Computed values

At the r²SCAN level, N diffusion along the Σ13 (320)[001] symmetric tilt grain boundary in fcc Cu (remark: this method missed its lab check) shows a migration barrier of the interstitial N (along [001]) of 0.68 eV and a migration barrier of the interstitial N (along [2-30]) of 1.32 eV.